Crystal	Space group	Case	Theory	Remark	net magnetization [μB/atom]	observed
La2LuFeO6	P4/mmm	at 5 GPa	r2SCAN meta-GGA	-	0.30	-
VPt3Se8	P-3m1	+2% uniaxial strain along [1-100], other dimensions held	optB86b-vdW	-	0.14	-
CaCu5-type LaCo₅	No. 191	-	LAK	-	1.27	saturation moment per atom = 1.18 μB (CaCu5 type)
GdLaPd₄	No. 216	-	r2SCAN meta-GGA	-	1.19	-
Ru2FeSn	Fm-3m	-	BLYP	-	1.05	saturation moment per atom = 0.825 μB (Heusler, 77 K, in a field of 7 kOe)
CoNi5O6	P-3m1	+2.4% biaxial strain in the (0001) plane, other dimensions held	GGA-PBEsol	-	0.08	-
BiFeO₃	No. 160	-	GGA-PBE	-	0.67	BiFeO3 (perovskite): saturation moment per atom = 0.01 μB (in a saturating field, 5 K, weak ferromagnetism of canted antiferromagnet, epitaxial film, SQUID magnetometry)
MoVSSe₃	No. 156	-	GGA-PBE	-	0.13	-
TiFe3O6	R3	-1% biaxial strain in the (0001) plane	GGA-PBE	-	0.40	-
MnPtNi6	P4/mmm	-	GGA-PBEsol	doubtful	0.90	-
cubic Laves phase ZrCo₂	-	fixed ZrCr₂ cell	RPBE	-	0.48	-
Mn₂PBr	No. 156	fixed Mn₂PI cell	GGA-PBEsol	-	2.00	-